## intermetallic AgAl [#6], +1.5% biaxial strain in the (001) plane
PBEsol results
near-Fermi-level density of states (DOS, window half-width ≈ 0.2 eV): 0.288 states/eV per atom
total energy per atom referenced to zero strain: 3.462 meV/atom
average of the two in-plane principal stresses (tension taken as positive): 2.316 GPa

## cobalt nickel silicide (Co3NiSi4) [#146], -3% biaxial strain in the (0001) plane
PBEsol results
near-Fermi-level density of states (DOS, window half-width ≈ 0.2 eV): 0.401 states/eV per atom
average of the two in-plane principal stresses (tension taken as positive): -14.38 GPa

## tantalum tungsten nitride (TaW2N3) [#155], +1% biaxial strain in the (0001) plane
PBEsol results
near-Fermi-level density of states (DOS, window half-width ≈ 0.2 eV): 0.457 states/eV per atom
total energy per atom referenced to zero strain: 4.422 meV/atom
average of the two in-plane principal stresses (tension taken as positive): 6.929 GPa

## NiSi (nickel monosilicide) [#59], -2.25% uniaxial strain along [100], other dimensions held
PBEsol results
near-Fermi-level density of states (DOS, window half-width ≈ 0.2 eV): 0.265 states/eV per atom
⟨vF⟩: 5.926 10⁵ m/s
total energy per atom referenced to zero strain: 4.163 meV/atom
uniaxial tensile stress (negative in compression): -5.078 GPa

## barium rhenium oxide (BaReO3) [#186], +2% biaxial strain in the (0001) plane, other dimensions held
PBE results
near-Fermi-level density of states (DOS, window half-width ≈ 0.2 eV): 0.488 states/eV per atom

## cesium titanium phosphide (CsTi2P2) [#139], on the lattice of CsMn2P2
PBE results
near-Fermi-level density of states (DOS, window half-width ≈ 0.2 eV): 0.825 states/eV per atom

## Ir2Pt2GeSi3 [#6], +3% uniaxial strain along [100]
LAK results
near-Fermi-level density of states (DOS, window half-width ≈ 0.2 eV): 0.159 states/eV per atom

## intermetallic NbVGa6 [#12]
LDA results
near-Fermi-level density of states (DOS, window half-width ≈ 0.2 eV): 0.240 states/eV per atom

## CoSi (cobalt monosilicide) [#62]
LDA results
near-Fermi-level density of states (DOS, window half-width ≈ 0.2 eV): 0.582 states/eV per atom

## intermetallic Pt2CuAl6 [#164], at 4 GPa
r2SCAN results
near-Fermi-level density of states (DOS, window half-width ≈ 0.2 eV): 0.323 states/eV per atom

## intermetallic Ru3Sn2 [#166], on the lattice of Fe3Sn2
PBEsol results
near-Fermi-level density of states (DOS, window half-width ≈ 0.2 eV): 0.984 states/eV per atom

## EuGe2-type barium silicide, at 4 GPa
revPBE results
near-Fermi-level density of states (DOS, window half-width ≈ 0.2 eV): 0.395 states/eV per atom
⟨vF⟩: 5.835 10⁵ m/s